First-principles data

With r²SCAN, we obtain for Sc5Zr in Amm2 a calculated bandgap of 0.00 eV.
Calculations on BaSrIn2Sn2 in P6_3/mmc with r²SCAN yield an imaginary dielectric function ε2 (interband only) at 0.5 eV of 4.1, an imaginary dielectric function ε2 (interband only) at 0.75 eV of 8.4, an imaginary dielectric function ε2 (interband only) at 1 eV of 9.7, an imaginary dielectric function ε2 (interband only) at 1.25 eV of 19, an imaginary dielectric function ε2 (interband only) at 1.5 eV of 26 and an imaginary dielectric function ε2 (interband only) at 2 eV of 27.
With r2SCAN+rVV10, we obtain for Rb2Ag2ZrSe3S in P1 a S quadrupolar coupling magnitude of 9.26 MHz and a highest S NQR frequency of 4.98 MHz.
With r2SCAN+U, we obtain for cobalt hexafluorosilicate (CoSiF6) in R-3 a basal-plane hole effective mass of 25 mₑ.
Calculations on KGdZnS3 in Cmcm with r2SCAN+rVV10 yield an energy above the convex hull of 35 meV/atom, a cohesive energy (E_coh) of 4.42 eV atom⁻¹ and a crystallographic density Dx of 4.06 g cm⁻³.
With HSE06, we obtain for CaSe2O6 in P2_1/c a calculated bandgap of 5.06 eV.
Calculations on Rb3Pu2ZrSe6 in C2/m with r2SCAN+rVV10 yield a magnitude of ms(Pu) with SOC of 4.79 Bohr magnetons, a magnitude of ms(Zr) with SOC of 0.30 Bohr magnetons and a net μ_spin (SOC) of 10.68 μB per formula unit.
Calculations on BaCe2NiS5 in I4/mcm with r²SCAN yield a mean atomic volume of 23.2 Å³/atom.
Calculations on C3H9Br2N in P21/c with r2SCAN+rVV10 yield an effective mass of holes at an angle of 23° to [101] of 4.1 mₑ, a m*h,b of 11 mₑ and an effective mass of holes at an angle of 27° to [10−1] of 36 mₑ.
Calculations on Mg2NiAs2 in P63/mmc with r²SCAN yield a principal EFG component Vzz at the Mg site of 0.48 ×10²¹ V/m², a ηQ(Mg) of 0.00, a Mg quadrupolar coupling magnitude of 2.32 MHz, a highest Mg NQR frequency of 0.697 MHz, a principal EFG component Vzz at the Ni site of 5.18 ×10²¹ V/m² and a ηQ(Ni) of 0.00.
With r²SCAN, we obtain for LaRhCu2 in Pmmn an elastic modulus c11 of 151 GPa, an elastic modulus c12 of 79.5 GPa, an elastic modulus c13 of 80.0 GPa, an elastic modulus c22 of 111 GPa, an elastic modulus c23 of 81.7 GPa and an elastic modulus c33 of 113 GPa.
With r²SCAN, we obtain for Ta4InC2As in P-6m2 a per-atom electron population of the occupied C(2p) states of 3.3, a centre of gravity of the occupied C 2p states with respect to the Fermi energy of -5.34 eV, a per-atom electron population of the occupied As(4s) states of 1.5, a centre of gravity of the occupied As 4s states with respect to the Fermi energy of -12.42 eV, a per-atom electron population of the occupied As(4p) states of 3.6 and a centre of gravity of the occupied As 4p states with respect to the Fermi energy of -4.52 eV.